Computed values

| Formula | Space group | System | Method | Remark | Result |
|---|---|---|---|---|---|
| Ge3Sn2SiN8 | No. 6 | - | PET-OMat-S (machine-learned potential) | without LO-TO splitting | highest optical phonon frequency at Γ 900 cm⁻¹ |
| PtNiGeSi | No. 31 | +1.2% biaxial strain in the (001) plane | DFT-PBEsol | - | DOS within ~0.2 eV of E_F 0.267 states/eV per atom; ΔE vs. the undeformed cell 3.109 meV atom⁻¹; mean in-plane normal stress in the tension-positive convention 2.946 GPa |
| ordered Al0.5In1.5O3 | No. 146 | -1.6% biaxial strain in the (0001) plane | PET-OMat-S (machine-learned potential) | - | average volume per atom 11.8 Å³/atom |
| In4AlGa3N7P | No. 6 | +1.5% biaxial strain in the (001) plane | PET-MAD-S 1.6 (machine-learned potential) | - | ΔE vs. the undeformed cell 4.632 meV atom⁻¹; mean in-plane normal stress in the tension-positive convention 3.427 GPa |
| rock-salt EuS | No. 225 | - | TPSS | doubtful | DOS within ~0.2 eV of E_F 0.826 states/eV per atom; electron spin polarization in an energy window around E_F 83.51 % |
| ordered Ga0.75Al0.25As | No. 121 | +1.5% biaxial strain in the (100) plane, other dimensions held | GFN1-xTB (tight binding) | - | ΔE vs. the undeformed cell 3.816 meV atom⁻¹; mean in-plane normal stress in the tension-positive convention 1.712 GPa |
| ZrWMo4N6 | No. 156 | +2.4% uniaxial strain along [1-100], other dimensions held | PET-MAD-S 1.6 (machine-learned potential) | - | ΔE vs. the undeformed cell 7.941 meV atom⁻¹; σ (uniaxial, tension positive) 10.04 GPa |
| AuSn3 | No. 123 | - | DFT-PBEsol | - | average volume per atom 25.4 Å³/atom |
| Ta2O5 | No. 65 | +1% biaxial strain in the (001) plane | PET-OMat-S+D3(BJ) (machine-learned potential) | - | ΔE vs. the undeformed cell 4.868 meV atom⁻¹; mean in-plane normal stress in the tension-positive convention 5.420 GPa |
| kesterite Cu2MgSnS4 | - | +1% biaxial strain in the (001) plane | DFT-PBE | - | average volume per atom 21.3 Å³/atom |
| NbMoSe3Te | P3m1 | +1.6% biaxial strain in the (0001) plane | PBE+D3(BJ) | - | strain along the (0001) plane normal -0.692 % |
| SnGe2Si3N8 | No. 6 | - | optB88-vdW | - | harmonic average of the effective mass of holes over crystal directions 1.429 mₑ |